Calculated properties

[HSE06] ordered Hf₀.₅Zr₀.₅O₂ (Pc, #7), defect pair of a silicon dopant on a hafnium site and an oxygen vacancy (Si_{Hf}–V_{O}), O position, neighbour shell 2 Hf + 1 Zr averaging 2.11 Å, spin moment 0 μB at q = +2, 1 μB at q = +1 (remark: one charge is never the lowest (negative U); the host also self-traps holes; such energies were too low in their lab check): vertical emission energy if radiative (hole capture at charge +1) = 2.96 eV, vertical photoionization energy (hole release from charge +2) = 5.38 eV
[HSE06] zincblende GaP (F4̄3m, #216), arsenic dopant on a gallium site (As_{Ga}), overall spin moment 0 μB when the defect charge is +2, 1 μB when it is +1 (remark: the same atoms are lower as another defect; such energies were too low in their lab check): vertical emission energy if radiative (electron capture at charge +2) = 1.22 eV, vertical photoionization energy (electron release from charge +1) = 1.70 eV, vertical emission energy if radiative (hole capture at charge +1) = 0.56 eV, vertical photoionization energy (hole release from charge +2) = 1.04 eV
[r²SCAN] c-Si, defect pair of gallium on a lattice site and iron in an interstitial position (Ga_{Si}–Feᵢ), overall spin moment 4 μB when the defect charge is +1, 3 μB when it is 0 (remark: such energies were too low in their lab check): vertical emission energy if radiative (electron capture at charge +1) = 0.68 eV, vertical photoionization energy (hole release from charge +1) = 0.09 eV
[HISS] C (Fd-3m), Se on C's site, net spin 1 μB at charge +1 and 0 μB at charge 0 (remark: such values missed their lab check): vertical emission energy if radiative (electron capture at charge +1) = 1.09 eV, vertical photoionization energy (electron release from charge 0) = 2.00 eV, vertical emission energy if radiative (hole capture at charge 0) = 4.02 eV, vertical photoionization energy (hole release from charge +1) = 4.93 eV